DFT (r2SCAN) predicts that low-density a-InGaZnO4 (5.24 g/cm³) with interstitial H (q = -1, hydroxyl site: O coordinated by In (2.18 Å), In (2.38 Å), In (2.42 Å), next O 2.25 Å away from H) (remark: a learned potential made the glass; this method's wavenumbers just missed their lab check) has a harmonic O-H stretch wavenumber of 3673 cm-1, a O-H bond length of 0.969 Å and a Bader charge of H of 0.57 e.